{"formula": "lithium aluminide", "sg": "Fd-3m, #227", "case": "C_i-v_Li, in a hole beside the vacant site", "xc": "RPBE", "remark": "not checked against measurements; may depend on the cell's size", "formation energy relative to that of another arrangement of the same pair [eV]": -0.18}